Simulation summary

formula  case  method  remark  transition level above valence band of monoclinic HfO2 (0/-2) [eV]
interstitial O near the interface of monoclinic HfO2(001) on amorphous SiO2  5.2 Å into the amorphous SiO2 from interface 2, bonded to 1 O + 2 Si at charge +1, bonded to 2 Si at charge -2  TASK  one site in one model; the defect moves or rebonds away from this site; not converged with the cell's size; the same calculation in HSE06 missed its lab check  1.64